According to PBE, Ru3Pt (space group Pmm2, orthorhombic) has an electronic density of states near the Fermi level (within about 0.2 eV) of 1.072 states/eV per atom and an average band velocity magnitude at E_F of 3.879 10⁵ m/s.
According to MACE-MPA-0 (machine-learned potential), CoAu2AgSn4 (space group P2/m) (-1% uniaxial strain along [010]) has a strain energy of 0.377 meV/atom and a σ (uniaxial, tension positive) of -0.547 GPa.